Calculated properties

ordered Ge0.3Si0.7 [R3m] was studied in DFT (LDA), where its CBM effective mass equals 0.29 m_e.
InNO4 [P3_221] was studied in DFT-PBE, where its CBM effective mass equals 0.33 m_e.
Within GFN1-xTB (tight binding), HfTiZr2S8 (hafnium titanium zirconium sulfide) [C222] (remark: doubtful) is found to have a CBM effective mass of 4.88 m_e.
Within optB86b-vdW, ordered W0.25Mo0.75S2 [Pmm2] (+3% biaxial strain in the (010) plane) is found to have a CBM effective mass of 0.59 m_e.
CaTiMoO6 (calcium titanium molybdenum oxide) [P312] was studied in DFT (r2SCAN), where its CBM effective mass equals 2.49 m_e.
PIN (Pb2InNbO6) [P4/mmm] was studied in DFT-PBEsol (remark: doubtful), where its CBM effective mass equals 0.41 m_e.
SrAl2TiO6 [R32] (at 1.5 GPa) was studied in DFT (r2SCAN) (remark: doubtful), where its CBM effective mass equals 1.59 m_e.
titanium(IV) oxide (TiO2) [P3_121] was studied in mBJ, where its CBM effective mass equals 1.37 m_e. When TiO2 (anatase, I41/amd) is measured, the electron mass is 1 m_e (smallest effective mass, slightly oxygen-deficient).
rock-salt lithium chloride [Fm-3m] was studied in rSCAN, where its CBM effective mass equals 0.47 m_e.
Within PBE+D3(BJ), HgCdPCl [Pmm2] (+1.2% biaxial strain in the (010) plane) is found to have a CBM effective mass of 0.17 m_e.
Within DFT-PBEsol, BaPbHfZrO6 [Pmmm] (-1% uniaxial strain along [010]) (remark: doubtful) is found to have a CBM effective mass of 0.62 m_e.
Si8CGe7 [C2] (-0.75% biaxial strain in the (001) plane) was studied in DFT (r2SCAN) (remark: doubtful), where its CBM effective mass equals 0.28 m_e.
Within mBJ, ordered AlP0.75As0.25 [P-4m2] (+2.25% biaxial strain in the (001) plane) is found to have a CBM effective mass of 0.40 m_e.
ScIn2AlO6 (scandium indium aluminum oxide) [Cm] was studied in DFT-PBE, where its CBM effective mass equals 0.30 m_e.
Within DFT (r2SCAN), Ag3ClBr2 [P-3m1] is found to have a CBM effective mass of 0.24 m_e.
Ba3ZrTi2O9 [Pmm2] (+1% uniaxial strain along [001]) was studied in DFT (r2SCAN), where its CBM effective mass equals 0.81 m_e.